First-principles data

Compound	Space group	System	Method	Remark	Defect formation energy [eV]
Al12CoMn	#38	neutral Al-site vacancy (next to 9 Al and 2 Mn), relative to the pure elements, supercell of 28 atoms	HSE06	doubtful: it includes the strain energy of another functional's geometry	1.59
CHfN3Ti3	#38	neutral interstitial C, relative to the pure elements, supercell of 32 atoms	PET-MAD-S 1.6 (machine-learned potential)	-	5.09
Bi9CaLa2	#123	neutral interstitial H atom, relative to the pure elements, supercell of 24 atoms	HSE06	doubtful: it includes the strain energy of another functional's geometry	1.03
Au10CaCu2	#2	neutral Au antisite on the Cu site, relative to the pure elements, supercell of 26 atoms	HSE06	doubtful: it includes the strain energy of another functional's geometry	0.27
Mg2RhZr	#12	neutral Rh antisite on the Mg site (12-fold site), relative to the pure elements, supercell of 32 atoms	HSE06	doubtful: it includes the strain energy of another functional's geometry	-0.65
Li2WF6	P-31m	neutral Li vacancy, 27-atom cell, from the pure elements	r2SCAN	-	2.16
PS3Se4Y8	#166	neutral P antisite on the Se site (site 1 of 2), relative to the pure elements, supercell of 32 atoms	PBEsol	-	0.23
ordered PbS0.875Se0.125	#65	neutral interstitial Pb, relative to the pure elements, supercell of 32 atoms	LDA	doubtful: it includes the strain energy of another functional's geometry	2.61
AgIn12Mg3	#123	neutral interstitial N atom, relative to the pure elements, supercell of 32 atoms	PBEsol	-	0.58
Rh4Cu2B3	Amm2	neutral Rh vacancy (site 2 of 4), 36-atom cell, from the pure elements	r2SCAN	-	2.55
Ag3Ga9Sr	#2	neutral Ga-site vacancy (site 4 of 5), relative to the pure elements, supercell of 26 atoms	PBEsol	doubtful: a label or description may not fit the structure that was computed	-0.05
AgBi4Pd3Sr2	#115	neutral Pd antisite on the Bi site (site 3 of 3), relative to the pure elements, supercell of 30 atoms	r2SCAN	-	1.45
CoO8Sr4Ti	#65	neutral Sr-site vacancy (site 2 of 2), relative to the pure elements, supercell of 28 atoms	r2SCAN+rVV10	doubtful: it includes the strain energy of another functional's geometry	8.86
ordered HfSe1.5Te0.5	#6	neutral Se antisite on the Te site, relative to the pure elements, supercell of 24 atoms	rVV10	-	-0.79
O6SnSr2Zr	#12	neutral Zr antisite on the Sr site, relative to the pure elements, supercell of 30 atoms	HSE06	doubtful: it includes the strain energy of another functional's geometry	2.05
PtS6SnTa	-	neutral S-site vacancy (next to 1 Pt and 2 Sn) in a sheet, relative to the pure elements, supercell of 27 atoms	HSE06	doubtful: it includes the strain energy of another functional's geometry	0.11
perovskite F3KV	#221	neutral F-site vacancy, relative to the pure elements, supercell of 40 atoms	HSE06	not the ground state; doubtful: it includes the strain energy of another functional's geometry	6.21
Ge3Mo8Si3Ti2	#1	neutral Si-site vacancy (site 2 of 2), relative to the pure elements, supercell of 32 atoms	PBEsol	doubtful: it relaxed to a cell whose proportions differ from the given one's by over 8%	3.52
CHf4N4Nb	#8	neutral N-site vacancy (site 4 of 4), relative to the pure elements, supercell of 30 atoms	MS-PBEl	doubtful: it includes the strain energy of another functional's geometry	3.05
CdCs2F6K	#12	neutral Cs-site vacancy, relative to the pure elements, supercell of 30 atoms	LDA	doubtful: it includes the strain energy of another functional's geometry	6.72
Ir4Mg2Si4Sr	#121	neutral Ir-site vacancy, relative to the pure elements, supercell of 33 atoms	PBEsol	-	2.46
Ca3Cu4	R-3	neutral Ca interstitial, 28-atom cell, Cu-rich	PET-OMat-S (machine-learned potential)	doubtful: the cell, or its vacuum, may be too small for this result	0.47
Mn3TeO8	C2/m	neutral O vacancy (site 2 of 3), 36-atom cell, from the pure elements	PBEsol	not the ground state; doubtful: the cell isn't fully relaxed	2.40
Ga3Pd2Y2	#12	neutral Ga-site vacancy (6-fold site), relative to the pure elements, supercell of 28 atoms	vdW-DF-C09	doubtful: it includes the strain energy of another functional's geometry	2.14
Mg2Cd4SeTe5	Pmm2	neutral Mg vacancy (site 1 of 2), 24-atom cell, from the pure elements	r2SCAN	-	4.17
CoFe	#99	neutral Co-site vacancy (site 3 of 4), in the cobalt-rich limit, using a cell of 32 atoms	r2SCAN	-	2.13
O9Pb3TiZr2	#156	neutral interstitial Li atom, relative to the pure elements, supercell of 30 atoms	SOGGA	doubtful: it includes the strain energy of another functional's geometry	0.05
ordered W0.25Mo0.75C	#31	neutral Mo-site vacancy (site 3 of 3), relative to the pure elements, supercell of 32 atoms	PET-OMat-S (machine-learned potential)	-	5.86
NSc2Y	#166	neutral Y-site vacancy, relative to the pure elements, supercell of 36 atoms	HSE06	doubtful: it includes the strain energy of another functional's geometry	0.03
AgAl7Ca2	#99	neutral Al-site vacancy (site 3 of 5), relative to the pure elements, supercell of 40 atoms	r2SCAN	-	1.08
Ca2Ga2LaZn2	#166	neutral Ga antisite on the Zn site, relative to the pure elements, supercell of 28 atoms	HSE06	doubtful: it includes the strain energy of another functional's geometry	-0.42
AsGa3P2	#9	neutral As antisite on the P site (site 1 of 2), relative to the pure elements, supercell of 36 atoms	r2SCAN+D3(BJ)	-	0.18